{"formula": "TiN(100) (bare) versus OH-terminated a-Al2O3 at 7.2 per nm²", "case": "initial uptake of WF6 after the inhibitor aniline (100 Pa; a full layer wherever it stays), precursor partial pressure 10 Pa", "xc": "transition-state theory on rev-vdW-DF2//r2SCAN+rVV10 (no better than guessing on published processes)", "remark": "this method missed its lab check on sticking probabilities; first steps on ideal surfaces, not a film's selectivity; one patch of a glass that a learned potential made; the limits are for a further step that takes 1 s or no time; the slab has a lower form; this approach missed its lab check on selectivity; uptake on TiN(100) is rough", "lower-bound log₁₀ uptake-rate ratio, TiN(100)/Al2O3, at 250 °C": -16.1, "upper limit of lg(R_TiN(100)/R_Al2O3) at T = 250 °C": -15.0}